DFT results

Task: estimate the AM05 result for tetragonal Cu1 Ge2 (No. 139) (remark: doubtful: it includes the strain energy of another functional's geometry).
Answer: energy relative to the Fmmm structure 150.5 meV/atom